DFT results

Compound & Symmetry & Case & Theory & Remark & Mean transverse strain [%] \\
\hline
sodium ferrite & R-3m, #166 & +0.8% axial strain in the [0001] direction & DFT (LDA) & - & -0.175 \\
Ni2Cu3 & I4/mmm, #139 & +2% axial strain in the [110] direction & DFT-PBEsol & - & -0.770 \\
CuPt-ordered In2PAs & R3m, #160 & +0.5% axial strain in the [0001] direction & DFT-PBEsol & - & -0.111 \\
Hf2CN & R-3m & +1% uniaxial strain along [0001] & DFT (LDA) & - & -0.232 \\
wurtzite cuprous iodide & P6_3mc, #186 & -0.8% axial strain in the [0001] direction & DFT-PBE & - & 0.207 \\
In2GaAlP4 & R3m, #160 & -1.2% axial strain in the [11-20] direction & DFT-PBE & - & 0.295 \\
NaRuO2 & R-3m & -3% uniaxial strain along [0001] & DFT-PBE & - & 1.068 \\
YNi4B & P6/mmm & +1.5% uniaxial strain along [11-20] & DFT-PBEsol & - & -0.391 \\
MgZnHfSnO6 & R3, #146 & +2.4% axial strain in the [0001] direction & DFT-r2SCAN & - & -0.603 \\
Sr5Bi3 & P6_3/mcm, #193 & +0.75% axial strain in the [11-20] direction & DFT-PBEsol & - & -0.178 \\
InAlAs2 & P3m1 & +2.4% uniaxial strain along [0001] & DFT-PBEsol & - & -0.492 \\
Al2InGaO6 & P-3m1, #164 & +2.25% axial strain in the [0001] direction & DFT (LDA) & - & -0.537 \\
NaYbS2 & R-3m, #166 & -2% axial strain in the [0001] direction & DFT-r2SCAN & - & 0.370 \\
TaNb4CrN6 & P3m1, #156 & -0.8% axial strain in the [11-20] direction & DFT-r2SCAN & - & 0.164 \\
alpha-quartz SiO2 & P3121 & +2% uniaxial strain along [0001] & DFT-PBEsol & doubtful & -0.115 \\
GdGa2AlO6 & R3, #146 & -1.5% axial strain in the [0001] direction & DFT-PBEsol & - & 0.314 \\
TiSn2S2Se4 & P3m1, #156 & +1% axial strain in the [11-20] direction & PBE+D3(BJ) & - & -0.272 \\
YCr6Ge6 & P6/mmm, #191 & +1% axial strain in the [0001] direction & DFT-PBEsol & - & -0.206 \\
MoPtS4 & P-3m1, #164 & -1% axial strain in the [0001] direction & PBE+D3(BJ) & - & 0.097 \\
copper indium oxide & P3m1, #156 & +1% axial strain in the [0001] direction & DFT-PBEsol & - & -0.269 \\
HfSSe & R3m & -2.4% uniaxial strain along [1-100] & r2SCAN+D3(BJ) & - & 0.590 \\
MgInAlO4 & R3m, #160 & +1% axial strain in the [0001] direction & DFT-PBEsol & - & -0.292 \\
Ni3Hg2Ga & P4/mmm & +0.75% uniaxial strain along [110] & DFT-PBE & - & -0.283 \\
ZrTiN2 & P4/mmm, #123 & -0.5% axial strain in the [001] direction & DFT-PBEsol & - & 0.076 \\